According to HSE06 on r²SCAN geometries, an O atom (bonded to 3 In at 2.05 to 2.15 Å) in a-In-Zn-O (cation ratio In:Zn = 2:1) (pristine structure from quench run 6) (remark: such values missed their lab check; a learned potential made the glass) has an oxygen-17 quadrupolar coupling C_Q of 3.41 MHz.
At the r²SCAN ΔSCF on r²SCAN+rVV10 geometries level, a C atom (in a molecule with no bond to the surface; bonded to 3 H and C; one of 2 alike) of intact adsorbed Ru(EtCp)2 on β-Si₃N₄ (0001) with surface densities of 6.0 nm⁻² for NH₂ and 6.0 nm⁻² for NH (surface coverage 0.67 nm⁻²) (remark: its lab check passed, but had no case like this) shows an E_B(C 1s) (adsorbate-free surface E_vac = 0, calibrated to one experimental line) of 289.11 eV.
According to DFT-HSE06, the carbon-phosphorus pair (CSi–PSi) in 4H-silicon carbide [P6₃mc] (Si_k–Si_k site pair, M(q = 0) = 1 μ_B, M(q = -1) = 0 μ_B) (remark: one charge is never the lowest (negative U); such values missed their lab check) has an E(q = 0, R_eq of q = -1) − E(q = 0, R_eq of q = 0) of 0.80 eV, a dimensionless Huang–Rhys coupling constant S for the defect relaxing in charge state 0 from its charge -1 geometry of 12, a ħΩ (charge 0, 0/-1 configuration coordinate) of 61 meV, an E(q = -1, R_eq of q = 0) − E(q = -1, R_eq of q = -1) of 0.52 eV, a dimensionless Huang–Rhys coupling constant S for the defect relaxing in charge state -1 from its charge 0 geometry of 8.0 and a ħΩ (charge -1, 0/-1 configuration coordinate) of 59 meV.
At the B3LYP-D4/C-PCM level, H₃O⁺-mediated hydrolytic rupture of the Zr–N bond of the oxidized zirconium nitride surface model Zr(OH)₃-NH₂ in aqueous acid (hydrolysis reaction, 3 additional explicit waters, etchant concentration 1 mol/L) (remark: this method missed its lab check; the metal has fewer neighbors than in many solids, so may react far more easily than its film; the metal may hold too few waters; ωB97M-V's barriers on metals are below measured ones) shows a free energy rise between the two structures that determine the ωB97M-V barrier (25 °C) of 60.7 kJ mol⁻¹.
At the DFT-HSE06 level, the sulfur-titanium pair (SO–TiHf) in baddeleyite-type hafnia (charge -2, spin 1, on the O site with 3 Hf at a mean 2.08 Å, about C1 symmetry, nucleus: Ti with 6 O at 2.16 to 2.31 Å and 1 S at 2.33 Å, part of the defect and with the most spin) (remark: transition-metal guests' couplings missed their lab check; much of the isotropic part may be the PAW potential's error; the orbital term is left out, and may be large) shows a ⁴⁷Ti Fermi contact term a_iso of 36.6 MHz.
At the B3LYP-D4/C-PCM level, the second intermediate in the aqueous cleavage of the Si-C bond of Si(OH)3-CH2Si(OH)3 (a cluster model of SiC or SiCO) by acid hydrolysis with H3O⁺ (3 further explicit waters, etchant at 1 mol/L, dissociative path; at this point: with the bond broken and nothing in its place) shows a length of the Si–C bond to the leaving group of 6.331 Å.
According to RPBE//rev-vdW-DF2, the reaction NiCp2(g) → Ni(s) + 5/3 C6H6(g) (remark: this method missed its lab check, putting depositions too far uphill) has an electronic energy of reaction of -2.29 eV, a free energy of reaction, ΔG_r, at 200 °C and a partial pressure of 1 bar for each gas of -2.55 eV, a free energy of reaction, ΔG_r, at 300 °C and a partial pressure of 1 bar for each gas of -2.61 eV and a free energy of reaction, ΔG_r, at 400 °C and a partial pressure of 1 bar for each gas of -2.67 eV.
At the HISS level, an N vacancy plus S close to the interface between Si₃N₄ and a polar face of GaN (1.4 Å deep in GaN, interface 1, Ga-face (0001) GaN/Si₃N₄) (remark: one site in one model; not checked against measurements) shows a binding energy of S relative to a free S atom (positive if bound), charge state +1 before and after binding of 4.94 eV, an E_b vs. free S atom (E_F = E_V of GaN, positive when bound) of 3.21 eV and a S removal energy referenced to the free atom at E_F = (E_c + E_v)/2 of GaN (positive if bound) of 4.94 eV.
According to PBEsol on rescaled r²SCAN geometries, an isolated [10-10] wire in vacuum, 0.82 nm in diameter, of hexagonal tantalum disilicide [P6₂22] (30 atoms/cell, cell formula Ta₁₀Si₂₀, 300 K, I ∥ wire axis) (remark: not checked against measurements) has a conductance in the ballistic limit (Fermi energy shifted by -0.2 eV) of 3.06 G₀, a conductance in the ballistic limit (Fermi energy shifted by -0.1 eV) of 3.12 G₀, a conductance in the ballistic limit (Fermi energy shifted by +0.1 eV) of 2.90 G₀ and a conductance in the ballistic limit (Fermi energy shifted by +0.2 eV) of 3.21 G₀.
At the optB88-vdW//rev-vdW-DF2 level, Al(C₂H₅)₃* → Al(C₂H₅)₂* + C₂H₅* on Al-terminated Al₃Ti(110) with 17.1 preadsorbed Al atoms/nm² (1.4 nm² surface supercell) (remark: the same calculation in rev-vdW-DF2 missed its lab check on clean surfaces' barriers; the surface itself rearranges) shows an intrinsic activation energy of the surface step, from the adsorbed reactant of 0.10 eV and an E_a,app (from the gas-phase reactant) of -0.96 eV.
According to r²SCAN on HSE06 geometries, an antimony dopant on a nitrogen site (SbN) in aluminum nitride (charge +3, spin 3/2, about C3v symmetry, nucleus: Al with 4 N at 1.84 to 1.96 Å and 1 Al at 2.55 Å, 4.62 Å from the atom with the most spin, mean of 3 alike) (remark: the ground state is unsure; the isotropic part lacks core polarization) has a ²⁷Al Fermi contact coupling A_iso of 4.29 MHz and a ²⁷Al anisotropic hyperfine constant b (A∥ = a + 2b) of 1.02 MHz.
At the DFT-HSE06 level, an O vacancy near the amorphous SiO₂/β-Ga₂O₃(-201) interface (site 1.0 Å deep in the β-Ga₂O₃ layer from interface 1) (remark: one site in one model; a metastable level; a nearby site is lower; a lower state of another sort isn't counted; this method missed its lab check) shows a (+2/+1) defect level above E_V of β-Ga₂O₃ of 2.64 eV.